Simulation summary

At the r²SCAN+D3(BJ) level, GaInSTe2 (Cm) shows an effective mass of electrons of 0.17 mₑ.
At the r²SCAN level, Cd6STe5 (C222) shows an effective mass of electrons of 0.10 mₑ.
According to r²SCAN, Li2MgSSe3Si (P1) (remark: doubtful) has an effective mass of electrons of 0.49 mₑ.
At the EV93 level, ZnCdAl4O8 (C2/m) shows an effective mass of electrons of 0.33 mₑ.
At the SOGGA level, Bi3S12Sb3Sc2 (R3) shows an effective mass of electrons of 0.58 mₑ.
According to PBEsol, Cd3S2Te2Zn (Pmm2) has an effective mass of electrons of 0.07 mₑ.
According to PBEsol, GeHfO4 (P-42_1m) has an effective mass of electrons of 0.41 mₑ.
According to LDA, KAgF6 (R-3m) (remark: doubtful) has an effective mass of electrons of 2.30 mₑ.
According to PBEsol, LuHfSbO6 (P312) has an effective mass of electrons of 0.41 mₑ.
According to r²SCAN-L, Cl4I2Na2Te (I4/m) (remark: doubtful) has an effective mass of electrons of 0.19 mₑ.
According to BEEF-vdW, GaInO8P2 (C2) has an effective mass of electrons of 0.63 mₑ.
According to vdW-DF3-opt2, AsSeBr (P21/m) has an effective mass of electrons of 0.23 mₑ.
At the optPBE-vdW level, Au2MgSe4 (I4_1/a) (remark: doubtful: the gap is so narrow that the bands may be inverted) shows an effective mass of electrons of 0.69 mₑ.
According to r²SCAN+rVV10, K2Na2SSe (P4mm) has an effective mass of electrons of 0.30 mₑ.
At the r²SCAN level, Hg2Mg3S4Se2Zn (Pm) shows an effective mass of electrons of 0.15 mₑ.
At the r²SCAN level, LiBaAs (P63/mmc) (remark: doubtful) shows an effective mass of electrons of 0.27 mₑ.